First-principles data

[MACE-MPA-0+D3(BJ) (machine-learned potential)] CdKRbO2 [I4mm, No. 107], (001) plane strained biaxially by +1.5%: E_strain = 1.425 meV/atom, mean in-plane stress (negative in compression) = 0.627 GPa
[r²SCAN] Cu3Ti2 [I4/mmm, No. 139], (001) plane strained biaxially by +1% (remark: doubtful): E_strain = 1.332 meV/atom, mean in-plane stress (negative in compression) = 1.353 GPa